Computed values

orthorhombic MgZn3Si2O8 (space group Imm2, #44), neutral oxygen vacancy (next to 1 Mg, 1 Si and 2 Zn), 28-atom supercell, elemental reference states
functional: DFT-PBEsol
ΔE_f: 5.19 eV

orthorhombic ZrSi2C3 (space group Pmm2, #25), neutral interstitial hydrogen atom, 24-atom supercell, elemental reference states
functional: DFT (r2SCAN)
ΔE_f: 0.66 eV

BaCoO2 (space group P3121), neutral H interstitial, 36-atom cell, from the pure elements
functional: DFT-PBEsol
ΔE_f: -0.37 eV

trigonal Ta2NbFe8Ga (space group P3m1, #156), neutral tantalum vacancy (next to 12 Fe, 3 Ga and 1 Nb), 36-atom supercell, elemental reference states
functional: DFT-PBEsol
remark: doubtful
ΔE_f: 3.57 eV

trigonal Cd8SSe7 (space group P3m1, #156), neutral selenium vacancy (site 1 of 7), 48-atom supercell, elemental reference states
functional: DFT (LDA)
remark: doubtful: it includes the strain energy of another functional's geometry
ΔE_f: 3.20 eV

rhombohedral Li2MgZnN2 (space group R3m, #160), neutral lithium-on-magnesium antisite, 24-atom supercell, elemental reference states
functional: DFT-PBEsol
ΔE_f: 1.51 eV

trigonal Li6NCl3 (space group P-3m1, #164), neutral chlorine-on-nitrogen antisite, 40-atom supercell, elemental reference states
functional: DFT (r2SCAN)
ΔE_f: 2.20 eV

rhombohedral V6WO12 (space group R-3, #148), neutral interstitial oxygen, 38-atom supercell, elemental reference states
functional: DFT (r2SCAN)
ΔE_f: -2.33 eV

hexagonal Mn4AlSnC2 (space group P-6m2, #187), neutral carbon vacancy, 32-atom supercell, elemental reference states
functional: hybrid DFT (HSE06)
remark: not the ground state; doubtful: it includes the strain energy of another functional's geometry
ΔE_f: -0.60 eV

LiNbO3-type LiReO3, neutral rhenium vacancy, 40-atom supercell, elemental reference states
functional: PET-MAD-S 1.6 (machine-learned potential)
ΔE_f: 0.72 eV

monoclinic W3ReS2Se6 (space group Pm, #6), neutral selenium vacancy (site 5 of 6), 24-atom supercell, elemental reference states
functional: r2SCAN+rVV10
ΔE_f: 2.17 eV

NbW2MoTe8 (space group P3m1), neutral Nb-on-Te antisite (site 4 of 8), 36-atom cell, from the pure elements
functional: SevenNet-0 (machine-learned potential)
remark: doubtful: it includes the strain energy of another functional's geometry
ΔE_f: 2.40 eV